Calculated properties

chalcopyrite silver gallium telluride; r2SCAN; calculated bandgap: 0.72 eV; vs experimental value: band gap 1.32 eV (chalcopyrite, 300 K)
Sc₂TaC₂ (C2/c), -1% biaxial strain in the (001) plane; r2SCAN; average volume per atom: 14.3 A^3/atom
CaAu4In2Sn (R-3m); PET-OMat-S (machine-learned potential); min. optical phonon freq. at Γ (imag. as negative): 23.76 cm^-1
delafossite CuGaO2 (R-3m); HSE06; lattice constant a: 2.984 Å; c: 17.18 Å; density: 6.216 g/cc; ⟨d_NN⟩: 1.893 Å; minimum distance from Cu to its nearest neighbors: 1.859 Å; longest Cu–neighbour distance in the first coordination sphere: 1.859 Å; vs experimental value: a = 2.977, c = 17.171 Å (delafossite), density 6.034 g/cm³ (X-ray)
BiSbTe₃ (C2/m); rev-vdW-DF2; E_form: -0.12 eV atom⁻¹
PbMoF₆ (P312), -3% uniaxial strain along [0001]; sX-LDA; highest spin moment of any atom: 1.802 Bohr magnetons
cubic potassium hexafluorogermanate; r2SCAN; Hill-averaged shear modulus G_H: 11.75 GPa; Hill-averaged Young's modulus: 30.57 GPa; Poisson's ratio (Voigt–Reuss–Hill average): 0.301; v_L (polycrystal): 3.554 km s⁻¹; v_t (polycrystal): 1.896 km s⁻¹
InB₃N₄ (Cm); r2SCAN; average volume per atom: 10.3 A^3/atom